* LuIn2Ga2N5 (Immm): PBEsol volume 11 Å^3/atom
* Pt4Cd3Al (I4/mmm): SevenNet-0 (machine-learned potential) volume 17 Å^3/atom
* AlCu5Ni6 (Immm): PET-OMat-S (machine-learned potential) ΔE_f -0.1 eV/atom
* ZnPbSSe (R3m), under 1 GPa pressure: rev-vdW-DF2 reciprocal of the direction-averaged inverse hole effective mass 0.401 m0
* AlCd2CuTe4 (I-42m): PET-MAD-S 1.6 (machine-learned potential) VRH shear modulus G 17.39 GPa, VRH Young's modulus 46.20 GPa, elastic tensor component C11 58.18 GPa, elastic tensor component C12 36.53 GPa, elastic tensor component C13 38.45 GPa, elastic tensor component C33 60.11 GPa
* SnCu2SrSb2 (P-3m1): LDA elastic tensor component C33 60.74 GPa, elastic tensor component C44 35.30 GPa, Poisson's ratio (Hill) 0.304, longitudinal wave speed c_L in a polycrystal 3.824 km/s, polycrystalline transverse sound velocity 2.030 km/s, θ_D from the mean sound velocity 236.4 K
* Ru2MgCa2 (Immm): r2SCAN ΔE_f 0.0 eV/atom
* K2CaBr4 (I4/mmm): LAK ΔE_f -2.2 eV/atom
* NiPtFe6 (Fm-3m): MACE-MPA-0 (machine-learned potential) volume 12 Å^3/atom
* AlPdSr2 (R3m): LDA calculated bandgap 0.0 eV
* ScSb3Se4TeS (Pm), under 4.5 GPa pressure: r2SCAN+D3(BJ) volume 25 Å^3/atom
* carbon tetrabromide (I-42m): HSE06+D3 (remark: doubtful) reciprocal of the direction-averaged inverse hole effective mass 2.416 m0
* WVS3Se (P3m1): r2SCAN+D3(BJ) net spin moment 0.2 Bohr magnetons per atom
* PtCoCd2N (P4/mmm): PET-OMat-S (machine-learned potential) volume 16 Å^3/atom
* AlGeTe3 (P-31m): rev-vdW-DF2 reciprocal of the direction-averaged inverse hole effective mass 0.309 m0
* ordered GeSe0.25Te0.75 (Pm), uniaxial strain ε = +0.8% along [100]: rev-vdW-DF2 volume 27 Å^3/atom
* lithium tantalate (Pnma): HSE06 maximum distance from O to its first-shell neighbors 2.058 Å
* GaAl5P5As (Pmm2): GFN1-xTB (tight binding) lowest optical-branch frequency at the BZ center (negative for an imaginary mode) 62.05 cm^-1
* AgIrS2 (P-3m1), on the lattice of NaIrS2: GW (G0W0 from HSE06) calculated bandgap 1.3 eV
* Ag2Al2S3Te (C2): SCAN (remark: doubtful) reciprocal of the direction-averaged inverse hole effective mass 1.402 m0
* MoTi2HfC2N2 (C2), C2 atomic arrangement: PET-OMat-S (machine-learned potential) incompressibility 247 GPa
* Mn5Fe2Co7 (P4/mmm): r2SCAN ΔE_f -0.2 eV/atom
* ErZrBi (P4/nmm), at 1.5 GPa: r2SCAN+SOC calculated bandgap 0.0 eV
* Ga2B2N3Sb (P3m1), on the lattice of Ga2B2N3As: HSE06 DOS within ~0.2 eV of E_F 0.137 states/eV per atom